Calculated properties

| Crystal | Space group | Method | Result |
|---|---|---|---|
| Sc3Hf2ZrNi6 | C2/m | r2SCAN | mean nearest-neighbour (NN) distance of zirconium for a coordination number of 14 2.931 angstrom; mean nearest-neighbour (NN) distance of hafnium for a coordination number of 14 2.912 angstrom |
| orthorhombic Zr3Nb5Pd2 | Amm2, no. 38 | PBEsol | mean nearest-neighbour (NN) distance of zirconium for a coordination number of 14 3.067 angstrom |